compound & space group & system & expt. & theory & remark & result \\
\hline
Al2Ga3InN6 & #8 & neutral Al vacancy (V(Al)) (site 1 of 2), 36-atom simulation cell, with respect to the elemental phases & - & WC & doubtful: it includes the strain energy of another functional's geometry & formation energy E_f 9.54 eV \\
SrMg & Cmmm & - & - & PBE & - & average DOS within approximately ±0.4 eV of the Fermi level 0.896 states/eV per atom \\
ordered Ge0.5Si0.5C & #115 & Sb replacing Ge (Sb(Ge)), on 1 of 8 sublattice sites & - & LDA & - & computed largest Eg near the Fermi energy 1.334 eV; computed HOMO-LUMO energy gap ΔEHL 0.000 eV \\
Hf3NbS8 & #10 & neutral Nb antisite on the Hf site (Nb(Hf)) (site 1 of 3), 24-atom supercell & - & PBE+D3(BJ) & - & average outward displacement of the defect's nearest neighbors -0.035 angstrom; maximum host-atom displacement 0.040 angstrom \\
ScSi2V & #31 & neutral vanadium antisite on the Si site (next to 4 Sc, 2 Si and 3 V), 32-atom supercell & - & PBE & - & average outward displacement of the defect's nearest neighbors 0.016 angstrom; maximum host-atom displacement 0.212 angstrom \\
AlBGaP3 & #6 & - & - & PBE & - & average distance d_avg from Ga to the 4 nearest atoms 2.348 angstrom; average distance d_avg from Al to the 4 nearest atoms 2.338 angstrom \\
GeSi3O8 & C2/m & F substituting for O (site 1 of 3), 12.5% F & - & PBE & - & cell length a 8.785 angstrom; b 5.608 angstrom; unit-cell edge length c 4.450 angstrom; avg. dopant–NN distance (3 neighbors) 1.990 angstrom; ΔV/V (per-atom volumes) 8.121 % \\
Mg2CdZn2O5 & R3m & neutral O vacancy (site 2 of 5), 30-atom cell, from the pure elements & - & revTPSS & doubtful: it includes the strain energy of another functional's geometry & formation energy E_f 5.20 eV \\
(001)-oriented bcc Fe surface & #229 & 9.8 Å thick film & work function = 4.4 eV ((001) face, approximate value) & AM05 & - & WF 3.59 eV \\
ordered Hf0.5Ti0.5O2 & #26 & neutral O self-interstitial (O(i)), 24-atom simulation cell, with respect to the elemental phases & - & r2SCAN+rVV10 & doubtful: it includes the strain energy of another functional's geometry & formation energy E_f 0.58 eV \\
(11-20)-oriented GePb surface & #166 & 3.4 Å thick film & - & LDA & - & computed band-gap energy 0.00 eV \\
β-MnO2 & P42/mnm & (001) surface, 5.7 Å film & - & PBEsol & not the ground state & ⟨dNN⟩ 1.773 angstrom; z_max − z_min of the slab's atomic positions 4.436 angstrom; smallest interatomic separation 1.742 angstrom \\